[DFT-PBEsol] CrNi₂PtN (P4/mmm, #123): volume per atom = 10.8 Å³ per atom
[PET-MAD-S 1.6 (machine-learned potential)] MgSrF₂ (R3̄m, #166): volume per atom = 18.1 Å³ per atom
[r2SCAN+SOC] MgAu₂SnSe₃Te (Cm, #8): volume per atom = 28.3 Å³ per atom
[Stillinger-Weber (force field)] CdZn4Se4Te (R3m), at 0.5 GPa: volume per atom = 24.6 Å³ per atom
[MACE-MPA-0 (machine-learned potential)] Ir₂InGa (P4/mmm, #123): volume per atom = 15.6 Å³ per atom
[PET-OMat-S (machine-learned potential)] Ti₆MoW₃Al₂ (I4mm, #107): volume per atom = 16.2 Å³ per atom
[HSE06+D3(BJ)] AlSeF (C2/m, #12): volume per atom = 18.3 Å³ per atom
[r2SCAN-L] D022 vanadium trialuminide (I4/mmm, #139): volume per atom = 14.3 Å³ per atom